formula & case & theory & remark & E$_{TS}$ − E$_{gas}$ for permeation (TS: highest point of the easiest path through the glass, gas: free-gas reference state) [eV] & bottleneck energy of the easiest diffusion path through the glass, relative to the most stable site [eV] & ZPE-corrected minus uncorrected permeation barrier [eV] \\
\hline
amorphous SiO2 of low density & one triplet O2 molecule, at one cell's bottleneck, in a ring of 9 Si and 9 O atoms, centred 2.63 Å from the nearest atom of the undisturbed glass, closest contact O to O 2.74 Å & r²SCAN+rVV10 & not checked against measurements; the glass is a bond-switching model; the search can miss sites where the gas takes an electron or reacts & -0.12 & 0.13 & 0.02 \\